Simulation summary

According to harmonic transition-state theory on r2SCAN+rVV10//rev-vdW-DF2, the dissociation of adsorbed W(CH3C(CH2)(CH3)N)((CH3)3CN) into W((CH3)3CN)* and CH3C(CH2)(CH3)N* on W(110) (remark: the same calculation in rev-vdW-DF2 missed its lab check on barriers; a bond is so stretched that an adsorbate may be little more than its pieces; a ligand is bound by another atom than usual) has a log10 of the reverse reaction rate per site in s⁻¹ at unit coverages and 300 °C of 3.1.
At the harmonic transition-state theory on RPBE//rev-vdW-DF2 level, the reaction AlH2(iPr-amd)* → AlH(iPr-amd)* + H* on Al/Co-terminated CoAl(110) (iPr-amd: N,N'-diisopropylacetamidinate) shows a log10 of the reverse reaction rate per site in s⁻¹ at unit coverages and 300 °C of 12.3 and a log10 of the reactive sticking probability at 300 °C of 0.0.
According to harmonic transition-state theory on optB88-vdW//rev-vdW-DF2, I-I bond scission in adsorbed I2 to give 2 I* on Co(0001) (remark: the same calculation in rev-vdW-DF2 missed its lab check on barriers; no saddle, as the path falls straight to the products; a reactant or product has no intact minimum) has a log10 of the reverse reaction rate per site in s⁻¹ at unit coverages and 300 °C of -11.5.
At the harmonic transition-state theory on RPBE//rev-vdW-DF2 level, the reaction MoH2(Cp)* → MoH(Cp)* + H* on Si-terminated tetragonal MoSi2(112) shows a log10 of the reverse reaction rate per site in s⁻¹ at unit coverages and 300 °C of 4.0.
At the harmonic transition-state theory on rev-vdW-DF2 level, the reaction AlH3I* + Cu* → AlH2I* + CuH* on Al-terminated θ-CuAl2(001) (remark: this method missed its lab check on barriers) shows a log10 of the reverse reaction rate per site in s⁻¹ at unit coverages and 300 °C of 11.4.
At the harmonic transition-state theory on rev-vdW-DF2 level, the reaction MoOI2* → MoI2* + O* on Mo(110) (remark: this method missed its lab check on barriers; a bond is so stretched that an adsorbate may be little more than its pieces; the saddle has no imaginary mode on a rigid slab) shows a log10 of the reverse reaction rate per site in s⁻¹ at unit coverages and 300 °C of 6.4.
At the harmonic transition-state theory on r2SCAN+rVV10//rev-vdW-DF2 level, the decomposition of adsorbed SiCl3OC(CH3)(CHC(CH3)(O)) to adsorbed acetylacetonate and adsorbed SiCl3 on the silicon-terminated (011) surface of PtSi (indexed with b < a < c) (acac: acetylacetonate) (remark: the same calculation in rev-vdW-DF2 missed its lab check on barriers; only an estimate, as no saddle converged) shows a log10 of the reverse reaction rate per site in s⁻¹ at unit coverages and 300 °C of -1.9 and a log10 of the reactive sticking probability at 300 °C of 0.0.
At the harmonic transition-state theory on rev-vdW-DF2 level, dissociation of Cl from adsorbed SiCl3OC(CH3)(CHC(CH3)(O)), leaving SiCl2OC(CH3)(CHC(CH3)(O))* with Cl* also adsorbed, on the Ni/Si-terminated (111) facet of NiSi (remark: this method missed its lab check on barriers; the surface itself rearranges; the saddle is mainly another motion than the bond's breaking) shows a log10 of the reverse reaction rate per site in s⁻¹ at unit coverages and 300 °C of -9.1.
According to harmonic transition-state theory on rev-vdW-DF2, the Langmuir-Hinshelwood step hfac* + NH3* → Hhfac* + NH2* on Ir(111) (Hhfac: hexafluoroacetylacetone (enol), hfac: hexafluoroacetylacetonate) (remark: this method missed its lab check on barriers) has a log10 of the reverse reaction rate per site in s⁻¹ at unit coverages and 300 °C of 9.5.
At the harmonic transition-state theory on rev-vdW-DF2 level, the reaction Co(iPr-amd)2* → Co(CH3CH(CH3)NC(CH3)NC(CH3)CH3)(iPr-amd)* + H* on Co/Si-terminated CoSi(100) (iPr-amd: N,N'-diisopropylacetamidinate) (remark: this method missed its lab check on barriers) shows a log10 of the reverse reaction rate per site in s⁻¹ at unit coverages and 300 °C of 10.1 and a log10 of the reactive sticking probability at 300 °C of 0.0.
According to harmonic transition-state theory on RPBE//rev-vdW-DF2, the elementary step SiBr2Cl2* + * → SiBr2Cl* + Cl* on NbSi2(10-12) with Si termination (remark: a lower path, on which other bonds change too, may exist) has a log10 of the reverse reaction rate per site in s⁻¹ at unit coverages and 300 °C of -0.3 and a log10 of the reactive sticking probability at 300 °C of -13.0.
According to harmonic transition-state theory on r2SCAN+rVV10//rev-vdW-DF2, SiBrI2* dissociation into SiBrI* and I* on the Si-terminated C49-TiSi2(021) surface (a < c < b) (remark: the same calculation in rev-vdW-DF2 missed its lab check on barriers; the surface itself rearranges; further bonds break past the saddle) has a log10 of the reverse reaction rate per site in s⁻¹ at unit coverages and 300 °C of 5.2.
At the harmonic transition-state theory on RPBE//rev-vdW-DF2 level, the reaction BBB* → B2* + B* on Si-terminated tetragonal WSi2(112) (remark: an adsorbed atom has sunk below the surface; the surface itself rearranges; a lower path, on which other bonds change too, may exist; only an estimate, as no saddle converged) shows a log10 of the reverse reaction rate per site in s⁻¹ at unit coverages and 300 °C of 6.3.
At the harmonic transition-state theory on optB88-vdW//rev-vdW-DF2 level, the reaction NH* + O* → OH* + N* on Al-terminated RuAl(100) (remark: the same calculation in rev-vdW-DF2 missed its lab check on barriers) shows a log10 of the reverse reaction rate per site in s⁻¹ at unit coverages and 300 °C of 9.3.
According to harmonic transition-state theory on r2SCAN+rVV10//rev-vdW-DF2, the dissociation of adsorbed MoN(CO)2 into adsorbed Mo(CO)2 and N on Mo/N-terminated β-Mo2N(001) (remark: the same calculation in rev-vdW-DF2 missed its lab check on barriers; the surface itself rearranges; the barrier may be far too high, as the path may not begin at the reactant's lowest pose) has a log10 of the reverse reaction rate per site in s⁻¹ at unit coverages and 300 °C of 2.0.
At the harmonic transition-state theory on optB88-vdW//rev-vdW-DF2 level, Si-Si bond scission in adsorbed Si2 to give 2 Si* on Rh(211) (remark: the same calculation in rev-vdW-DF2 missed its lab check on barriers; the barrier may be too low, as DFT didn't follow the whole path) shows a log10 of the reverse reaction rate per site in s⁻¹ at unit coverages and 300 °C of 6.3.
According to harmonic transition-state theory on r2SCAN+rVV10//rev-vdW-DF2, Al(acac)I* dissociation to AlI* and acac* on Al/Rh-terminated RhAl(110) (acac: acetylacetonate) (remark: the same calculation in rev-vdW-DF2 missed its lab check on barriers) has a log10 of the reverse reaction rate per site in s⁻¹ at unit coverages and 300 °C of 7.6.
According to harmonic transition-state theory on RPBE//rev-vdW-DF2, the reaction Ti(N(CH3)2)3(Cp)* → Ti(cyclo[CCHCHCHCH])(N(CH3)2)3* + H* on Si-terminated TiSi(210) (axes b < c < a) (remark: the barrier may be too low, as DFT didn't follow the whole path) has a log10 of the reverse reaction rate per site in s⁻¹ at unit coverages and 300 °C of 2.1 and a log10 of the reactive sticking probability at 300 °C of -21.7.
According to harmonic transition-state theory on RPBE//rev-vdW-DF2, the surface reaction RuO(C6H6)_ads → Ru(C6H6)_ads + O_ads on single-crystal Ru(10-15) (remark: the barrier may be too low, as DFT didn't follow the whole path) has a log10 of the reverse reaction rate per site in s⁻¹ at unit coverages and 300 °C of 4.2.
At the harmonic transition-state theory on RPBE//rev-vdW-DF2 level, the reaction Al(CH3CH(CH2)CH3)2(iPr-amd)* → Al(CH3CH(CH2)CH3)(iPr-amd)* + CH3CH(CH2)CH3* on Al/Ni-terminated NiAl(110) (iPr-amd: N,N'-diisopropylacetamidinate) shows a log10 of the reverse reaction rate per site in s⁻¹ at unit coverages and 300 °C of 3.4 and a log10 of the reactive sticking probability at 300 °C of -24.5.
At the harmonic transition-state theory on optB88-vdW//rev-vdW-DF2 level, SiHI3* dissociation to SiHI2* + I* on Si-terminated RhSi(011), a MnP-type structure indexed with b < a < c (remark: the same calculation in rev-vdW-DF2 missed its lab check on barriers; no saddle was found on the path) shows a log10 of the reverse reaction rate per site in s⁻¹ at unit coverages and 300 °C of -1.0 and a log10 of the reactive sticking probability at 300 °C of 0.0.
According to harmonic transition-state theory on r2SCAN+rVV10//rev-vdW-DF2, the surface reaction NH3* + I* → NH2* + HI* on the Al-terminated Al3Ta(110) surface (remark: the same calculation in rev-vdW-DF2 missed its lab check on barriers) has a log10 of the reverse reaction rate per site in s⁻¹ at unit coverages and 300 °C of 9.9.
According to harmonic transition-state theory on RPBE//rev-vdW-DF2, the reaction Al(CH3CH(CH2)CH3)2(Cp)* → Al(CH3CH(CH2)CH3)2* + (Cp)* on Al-terminated γ-TiAl(110) (remark: no saddle was found on the path) has a log10 of the reverse reaction rate per site in s⁻¹ at unit coverages and 300 °C of 3.8 and a log10 of the reactive sticking probability at 300 °C of -14.5.
At the harmonic transition-state theory on r2SCAN+rVV10//rev-vdW-DF2 level, the surface reaction CH3C(CH3)O(ads) + O(ads) → CH3C(CH2)O(ads) + OH(ads) on Cu(111) (remark: the same calculation in rev-vdW-DF2 missed its lab check on barriers) shows a log10 of the reverse reaction rate per site in s⁻¹ at unit coverages and 300 °C of 8.5.